DFT results

chromium(III) vanadate (Imma, #74) / derived from Berry phases for the Born charges (r2SCAN+U) / maximum principal value of the vanadium Born effective charge tensor: 7.32 e
VTiSr₂O₆ (I4/mmm, #139) / derived from Berry phases for the Born charges (r2SCAN+U) / maximum principal value of the vanadium Born effective charge tensor: 7.74 e